DFT results

formula  symmetry  method  remark  shear sound speed (polycrystalline) [km s⁻¹]  elastic-constant Debye temperature T<sub>D</sub> [K]
Si<sub>2</sub>Ge<sub>3</sub>C<sub>3</sub>  Cm  r2SCAN meta-GGA  -  5.107  701.1
Ag<sub>2</sub>SnSi<sub>3</sub>As<sub>6</sub>  P1  r2SCAN meta-GGA  -  2.412  280.0
K6Na6Bi3Sb  Cm  PET-OMat-S (machine-learned potential)  -  1.404  138.3
Zn<sub>6</sub>TeSe<sub>5</sub>  C2  Stillinger-Weber (force field)  -  2.132  252.6
Ti<sub>2</sub>PdSiGe  Pmc2<sub>1</sub>  r2SCAN meta-GGA  -  3.699  493.9
La<sub>6</sub>SbBiAs<sub>4</sub>  C2  PET-OMAD-S (machine-learned potential)  -  1.812  193.2
BaSrAl<sub>4</sub>S<sub>4</sub>Se<sub>4</sub>  C222  PET-OMAD-S+D3(BJ) (machine-learned potential)  -  2.463  280.9
Ti<sub>3</sub>Cu<sub>2</sub>AgS<sub>8</sub>  R-3m  r2SCAN meta-GGA  -  2.506  318.9
La<sub>2</sub>Zn<sub>2</sub>SiGe  C222<sub>1</sub>  MACE-MPA-0 (machine-learned potential)  -  2.805  324.9
Li<sub>2</sub>TlCl<sub>3</sub>  Immm  vdW-DF-C09  -  1.892  223.4
LaTlInBiSe<sub>4</sub>  P2/m  PET-OMat-S (machine-learned potential)  -  1.608  168.9
La2YLuO4Te2  Amm2  SevenNet-l3i5 (machine-learned potential)  -  1.547  189.1
CsKTl<sub>2</sub>Se<sub>4</sub>  I422  PET-MAD-S 1.6 (machine-learned potential)  -  1.443  149.5
FeRuCo<sub>8</sub>Cu<sub>6</sub>  Fmmm  SevenNet-0 (machine-learned potential)  -  2.168  322.5
Co<sub>6</sub>BSnPb  F-43m  MACE-MPA-0 (machine-learned potential)  -  2.433  350.6
CuIrRu<sub>8</sub>Ni<sub>6</sub>  C2/m  PET-OMat-S (machine-learned potential)  -  3.198  454.4
SrCaPd<sub>2</sub>Ag<sub>2</sub>  Imm2  r2SCAN meta-GGA  -  1.982  240.1
RhCu6Ag2  Imm2  MACE-MPA-0 (machine-learned potential)  -  2.143  299.9
Ta<sub>3</sub>Mo<sub>13</sub>  Pm-3m  r2SCAN meta-GGA  doubtful  3.193  421.7
Cs2Ga2AsPO  Cm  SevenNet-l3i5 (machine-learned potential)  -  1.457  160.4
Fe<sub>2</sub>Pd<sub>4</sub>SeS<sub>3</sub>  Cm  PET-OMat-S (machine-learned potential)  -  2.354  318.9
Ag<sub>4</sub>CuAuV<sub>2</sub>Te<sub>8</sub>  I-4m2  PET-OMat-S (machine-learned potential)  -  1.116  117.2
B3AlNAs3  Amm2  GFN1-xTB (tight binding)  -  4.392  619.9
Co<sub>4</sub>Pt<sub>4</sub>Ni<sub>5</sub>Rh  Pm  SevenNet-l3i5 (machine-learned potential)  -  2.273  325.6